{"formula": "the gas-phase reaction CH3C(O)OH + SiH(OSiH3)3 → H2 + Si(OSiH3)3(OC(O)(CH3))", "case": "second reactant: a molecular model of a hydride; surface modeled: silica", "xc": "r2SCAN-D4//ωB97X-D3(BJ)", "remark": "not checked against measurements", "reaction enthalpy at 298 K [kJ/mol]": -113.9}